[DD-RSH-CAM] zinc-blende ZnS (F-43m), interstitial Ag: distance from the Ag atom to its nearest neighbour, S (charge +1) = 2.43 Å, distance from the Ag atom to its nearest neighbour, S (charge -1) = 2.36 Å